Calculated properties

rock-salt titanium monocarbide (Fm-3m), (110) face, 12.3 Å film | vdW-DF2 (remark: doubtful: it includes the strain energy of another functional's geometry) | surface energy: 3.31 J/m2; vs lab value: TiC (Fm-3m): mean surface energy = 1.19 J/m² (face)
NaCl-type lutetium monobismuthide, (001) face, 9.2 Å film | WC (remark: doubtful: it includes the strain energy of another functional's geometry) | surface energy: 0.66 J/m2
thortveitite-type Mg2As2O7 (C2/m), (110) surface, 10.4 Å film | MACE-MPA-0 (machine-learned potential) (remark: doubtful: the cells may differ in a second way, such as a distortion that only some of them made, so their differences needn't come from the stated change) | surface energy: 0.45 J/m2
Pb3Cd2Te5 (C2/m), (100) surface, 19.2 Å film | PET-OMAD-S (machine-learned potential) | surface energy: 0.36 J/m2
bcc elemental iron, (001) face, 5.7 Å film | r2SCAN meta-GGA (remark: doubtful: it includes the strain energy of another functional's geometry) | surface energy: 2.39 J/m2; vs lab value: Fe (bcc, Im-3m): mean surface energy = 2.1 J/m²
Pt2AuAg (C2/m), (010) surface, 4.2 Å film | PET-OMAD-S (machine-learned potential) | surface energy: 1.82 J/m2
B2 CoFe (Pm-3m), (110) face, 6.0 Å film | PET-OMat-S (machine-learned potential) | surface energy: 2.34 J/m2
Ga3PAsSb (P3m1), (11-20) surface, 6.1 Å film | DFT (PBE) (remark: doubtful: it includes the strain energy of another functional's geometry) | surface energy: 0.54 J/m2
hexagonal ordered Hf0.5Zr0.5N (P-6m2), (11-20) face, 6.3 Å film | vdW-DF-cx (remark: doubtful: it includes the strain energy of another functional's geometry) | surface energy: 3.10 J/m2
monoclinic Al5 Cd1 (P2/m), (001) face, 7.2 Å film | PET-OMAD-S (machine-learned potential) | surface energy: 0.93 J/m2
tetragonal Cu1 Ir1 (P4/mmm), (110) face, 3.8 Å film | DFT (PBEsol) | surface energy: 2.56 J/m2
orthorhombic As1 In3 P1 Sb1 (Imm2), (100) face, 8.7 Å film | DFT (PBEsol) | surface energy: 0.51 J/m2
L10 PtZn, (110) face, 10.2 Å film | DFT (PBE) | surface energy: 1.53 J/m2
marcasite-type FeP2 (Pnnm), (010) surface, 14.0 Å film | DFT-LDA (remark: doubtful: it includes the strain energy of another functional's geometry) | surface energy: 2.25 J/m2
MnFeNi2 (I-4m2), (100) surface, 7.1 Å film | DFT (PBE) | surface energy: 2.07 J/m2
ScTaGe4 (F222), (110) surface, 6.7 Å film | SevenNet-l3i5 (machine-learned potential) | surface energy: 1.11 J/m2